Na₂SeO₄ in No. 63, +1.5% strain along the [010] axis, no transverse cell relaxation by r2SCAN → directionally averaged hole effective mass (harmonic mean) 3.245 m_e, strain energy per atom 0.920 meV per atom, σ (uniaxial, tension positive) 1.192 GPa
MgZn₆Se₅Te₂ in No. 160, +1.6% (0001) biaxial strain by r2SCAN → directionally averaged hole effective mass (harmonic mean) 0.400 m_e, strain energy per atom 4.135 meV per atom, direction-averaged in-plane stress σip (positive for tension) 1.718 GPa
N₂O in No. 62 by rev-vdW-DF2 (remark: doubtful) → directionally averaged hole effective mass (harmonic mean) 7.459 m_e
Zn₂MoO₄ in No. 15, uniaxially strained by +2.4% along [010] by PBEsol → directionally averaged hole effective mass (harmonic mean) 0.316 m_e, strain energy per atom 1.415 meV per atom, σ (uniaxial, tension positive) 1.671 GPa
BaPb2Te3 in P-3m1, -0.5% biaxial strain in the (0001) plane by PBEsol → directionally averaged hole effective mass (harmonic mean) 0.250 m_e, median photon energy of the optical transitions 2.795 eV, strain energy per atom 0.311 meV per atom, direction-averaged in-plane stress σip (positive for tension) -0.251 GPa
Zn2CdSe3 in Cmc21, on the lattice of Zn2CdS3 by LAK → directionally averaged hole effective mass (harmonic mean) 0.391 m_e
CsGeTaS₅ in No. 2 by r2SCAN → directionally averaged hole effective mass (harmonic mean) 1.119 m_e
ordered K₀.₇₅Na₀.₂₅NbO₃ in No. 229, -1.2% (111) biaxial strain by PBEsol (remark: doubtful: the result may have an error that comes from the set-up or the analysis) → directionally averaged hole effective mass (harmonic mean) 1.464 m_e
cubic perovskite KNbO₃, P = 12 GPa by r2SCAN (remark: doubtful) → directionally averaged hole effective mass (harmonic mean) 1.405 m_e
chalcopyrite AgGaS₂, +2.4% (100) biaxial strain by PBEsol → directionally averaged hole effective mass (harmonic mean) 0.349 m_e, median photon energy of the optical transitions 5.046 eV, strain energy per atom 4.661 meV per atom, direction-averaged in-plane stress σip (positive for tension) 1.540 GPa
ordered Hf₀.₅Zr₀.₅Mo₂O₈ in No. 5, +1% (001) biaxial strain by vdW-DF2 (remark: doubtful) → directionally averaged hole effective mass (harmonic mean) 2.148 m_e
SbInF₆ in No. 148, -0.75% (0001) biaxial strain by PBEsol (remark: doubtful) → directionally averaged hole effective mass (harmonic mean) 1.484 m_e
Pb4SnS2Se3 in R-3m by r2SCAN (remark: doubtful) → directionally averaged hole effective mass (harmonic mean) 0.127 m_e
Cd₅PbS₃Se₃ in No. 156 by PBEsol+D3(BJ) → directionally averaged hole effective mass (harmonic mean) 0.388 m_e
Pb₂MgSeTe₂ in No. 139 by PBEsol (remark: doubtful) → directionally averaged hole effective mass (harmonic mean) 0.125 m_e
Ti₅Pt₄NiGe₅ in No. 160, P = 3 GPa by PBEsol → directionally averaged hole effective mass (harmonic mean) 0.812 m_e